DFT results

At the HSE06 level, Al2LiSbO6 in R3 shows a calculated band gap of 5.06 eV. At the r²SCAN+rVV10 level, Ba2P2S6 (barium hexathiohypodiphosphate) in R-3m shows a net spin moment of 0.00 Bohr magnetons per atom. At the r²SCAN level, Ba2Ni3N2 in Cmce shows a net spin moment of 0.17 Bohr magnetons per atom. According to r²SCAN+rVV10, KLaAg2Te4 (potassium lanthanum silver telluride) in I4mm has a net spin moment of 0.00 Bohr magnetons per atom. According to r²SCAN, BaB4O7 in Pmn21 has a V/N of 8.9 Å^3/atom. At the r²SCAN+rVV10 level, Pd3As5Br21 in P-1 shows a net spin moment of 0.00 Bohr magnetons per atom. At the r²SCAN+rVV10 level, BaTaO2F3 in P21 shows a bulk modulus K of 56 GPa. At the r²SCAN level, Nb2CBi2 in P-3m1 shows a density of 9.63 g/cc, a formation energy with respect to competing phases of 34 meV per atom, an E_coh per atom of 5.33 eV per atom and a N(EF) of 0.45 per eV per atom.